First-principles data

PET-MAD-S 1.6+D3(BJ) (machine-learned potential) run on 2H-InCuO₂ (P6₃/mmc, hexagonal), ε_biax = -1.6% in the (112̄0) plane finished: strain energy = 5.938 meV/atom, average in-plane stress (tensile positive) = -4.459 GPa
PET-OMAD-S (machine-learned potential) run on WO3 (P-421m), +2.4% biaxial strain in the (001) plane, other dimensions held finished: strain energy = 16.31 meV/atom, average in-plane stress (tensile positive) = 6.962 GPa
GGA-PBE run on AlInP₂ (P4̄m2, tetragonal), (001)-plane biaxial strain: +1.6%, cell clamped out of plane finished: strain energy = 5.417 meV/atom, average in-plane stress (tensile positive) = 2.407 GPa
LDA run on α-quartz SiO₂ (P3₁21, trigonal), ε_biax = +1% in the (112̄0) plane finished: strain energy = 0.791 meV/atom, average in-plane stress (tensile positive) = 1.123 GPa
GGA-PBE run on ScSbSeTe₂, sheet, uniaxial ε = -0.5% along the shortest lattice translation finished: strain energy = 0.160 meV/atom, in-plane uniaxial stress (+ tensile, − compressive) = -0.308 N/m
PET-OMat-S (machine-learned potential) run on AgScRb₂Br₆ (Fm3̄m, cubic), ε_biax = +3% in the (111) plane finished: strain energy = 5.547 meV/atom, average in-plane stress (tensile positive) = 0.835 GPa
LDA run on CsCl-type CsH, +0.75% [110]/[001] shear strain finished: strain energy = 0.040 meV/atom, τ = 0.071 GPa
r²SCAN run on WMoS4, sheet, +1.5% uniaxial strain in its plane, at right angles to a shortest lattice vector finished: strain energy = 2.768 meV/atom, in-plane uniaxial stress (+ tensile, − compressive) = 1.997 N/m
GGA-PBEsol run on CuPt-ordered InGaSb2 (R3m), +2% biaxial strain in the (0001) plane, other dimensions held finished: strain energy = 7.965 meV/atom, average in-plane stress (tensile positive) = 1.985 GPa
PET-MAD-S 1.6 (machine-learned potential) run on SnCsI₂Br perovskite (P4/mmm, tetragonal), uniaxial strain ∥ [100]: +1.5% finished: strain energy = 1.158 meV/atom, tension-positive uniaxial stress = 0.530 GPa
rigid-ion Morse (force field) run on rhombohedral TiBaO₃, ε_biax = -1% in the (0001) plane (remark: doubtful) finished: strain energy = 3.134 meV/atom, average in-plane stress (tensile positive) = -3.974 GPa
CHGNet 0.3.0+D3(BJ) (machine-learned potential) run on AlSc₂N₃ (Immm, orthorhombic), (001)-plane biaxial strain: +3%, cell clamped out of plane finished: strain energy = 23.55 meV/atom, average in-plane stress (tensile positive) = 12.15 GPa
PET-OMAD-S+D3(BJ) (machine-learned potential) run on GaAl₂InPAs₃ (Pm, monoclinic), ε_biax = +0.5% in the (001) plane finished: strain energy = 0.491 meV/atom, average in-plane stress (tensile positive) = 0.686 GPa
GGA-PBE run on Ge₅Si₃ (P3m1, trigonal), ε_biax = +2% in the (0001) plane finished: strain energy = 9.270 meV/atom, average in-plane stress (tensile positive) = 3.189 GPa
PET-MAD-S 1.6 (machine-learned potential) run on AlInTe₂ (R3̄m, rhombohedral), uniaxial strain ∥ [112̄0]: -2.4% finished: strain energy = 3.032 meV/atom, tension-positive uniaxial stress = -1.393 GPa
SevenNet-l3i5 (machine-learned potential) run on Pt₂CoSi₆ (I4/mmm, tetragonal), +6.75% [100]/[001] shear strain finished: strain energy = 7.058 meV/atom, τ = 2.282 GPa
PET-OMAD-S (machine-learned potential) run on stannite ZnCu₂GeSe₄ (I4̄2m, tetragonal), ε_biax = +1.5% in the (001) plane finished: strain energy = 2.045 meV/atom, average in-plane stress (tensile positive) = 1.037 GPa
MACE-MPA-0+D3(BJ) (machine-learned potential) run on Sn₂S₃Se (Cm, monoclinic), ε_biax = +0.75% in the (100) plane finished: strain energy = 1.299 meV/atom, average in-plane stress (tensile positive) = 1.183 GPa
MACE-MPA-0 (machine-learned potential) run on SnKCsCl₆ (F4̄3m, cubic), uniaxial strain ∥ [001]: -0.8% finished: strain energy = 0.067 meV/atom, tension-positive uniaxial stress = -0.081 GPa
PET-OMat-S (machine-learned potential) run on NiTiSi₂ (P4/mmm, tetragonal), ε_biax = +2% in the (001) plane finished: strain energy = 6.284 meV/atom, average in-plane stress (tensile positive) = 3.824 GPa
MACE-MPA-0 (machine-learned potential) run on VInCd₂O₆ (C2/m, monoclinic), uniaxial strain ∥ [001]: -1% finished: strain energy = 0.790 meV/atom, tension-positive uniaxial stress = -2.073 GPa
MACE-MPA-0 (machine-learned potential) run on AgNa₃O (Pm3̄m, cubic), (001)-plane biaxial strain: -2.4%, cell clamped out of plane finished: strain energy = 5.780 meV/atom, average in-plane stress (tensile positive) = -1.896 GPa
SevenNet-l3i5 (machine-learned potential) run on ZrHfN₂ (P4/mmm, tetragonal), uniaxial strain ∥ [110]: -0.5% finished: strain energy = 0.408 meV/atom, tension-positive uniaxial stress = -2.192 GPa
PET-MAD-S 1.6 (machine-learned potential) run on LiKHI (P4mm, tetragonal), ε_biax = +1.5% in the (100) plane finished: strain energy = 1.585 meV/atom, average in-plane stress (tensile positive) = 0.578 GPa
GGA-PBEsol run on GeSi2 (C2/m), +1.2% uniaxial strain along [100] finished: strain energy = 1.476 meV/atom, tension-positive uniaxial stress = 1.898 GPa
PET-MAD-S 1.6+D3(BJ) (machine-learned potential) run on GeSc2Se2Te2 (Imm2), -3% biaxial strain in the (001) plane, other dimensions held finished: strain energy = 24.78 meV/atom, average in-plane stress (tensile positive) = -5.479 GPa
PET-OMat-S (machine-learned potential) run on rocksalt SiC (Fm3̄m, cubic), ε_biax = +1% in the (001) plane finished: strain energy = 2.537 meV/atom, average in-plane stress (tensile positive) = 4.624 GPa
LDA run on rocksalt LiI, ε_biax = -3% in the (001) plane finished: strain energy = 8.777 meV/atom, average in-plane stress (tensile positive) = -2.052 GPa
EAM (force field) run on WPb2 (P6222), +2% biaxial strain in the (0001) plane, other dimensions held finished: strain energy = 14.77 meV/atom, average in-plane stress (tensile positive) = 4.353 GPa
MACE-MPA-0 (machine-learned potential) run on CdK₄P₂ (R3̄m, rhombohedral), uniaxial strain ∥ [0001]: +2% finished: strain energy = 1.734 meV/atom, tension-positive uniaxial stress = 0.755 GPa
PET-MAD-S 1.6 (machine-learned potential) run on Ti₂WNbO₈ (Imm2, orthorhombic), uniaxial strain ∥ [010]: -1% finished: strain energy = 1.218 meV/atom, tension-positive uniaxial stress = -3.692 GPa
MACE-MPA-0+D3(BJ) (machine-learned potential) run on GaTe, sheet, +1.5% in-plane biaxial strain finished: strain energy = 3.627 meV/atom, average in-plane stress (tensile positive) = 1.038 N/m